{"compound": "the reaction Ru(Cp)* + H* → Ru* + CpH* on Ru(10-11)", "method": "r2SCAN+rVV10//rev-vdW-DF2", "remark": "the same calculation in rev-vdW-DF2 missed its lab check; the path may rise further; only an estimate, as no saddle converged", "activation barrier with respect to the separately adsorbed reactants [eV]": 2.42}
{"compound": "reaction CH2* + O* → CH* + OH* on the Mo(111) surface", "method": "RPBE//rev-vdW-DF2", "activation barrier with respect to the separately adsorbed reactants [eV]": 0.70}